Simulation summary

Q: What does DD-PBE0 on HSE06 geometries give for the fluorine-vacancy pair (F_O–Va_Y) in cubic Y2O3 (charge -1, spin 1/2, on the Y site with 6 O at a mean 2.28 Å, about C1 symmetry, nucleus: Y with 6 O at 2.21 to 2.37 Å, 2.28 Å from the atom with the most spin) (remark: this charge is never the stable one; the isotropic part lacks core polarization)?
A: The isotropic ⁸⁹Y hyperfine coupling a is 7.64 MHz and the axial ⁸⁹Y hyperfine coupling b (A∥ = a + 2b) is -0.17 MHz.